Simulation summary

formula & symmetry & case & functional & calculated max. energy gap near E$_{F}$ [eV] & calculated E$_{gap}$ (HOMO-LUMO) [eV] \\
\hline
ordered InP$_{0.5}$As$_{0.5}$ & P3m1 & tellurium substitutional on phosphorus (site 3 of 4), on 1 of 12 sublattice sites & HSE06 & 0.495 & 0.000 \\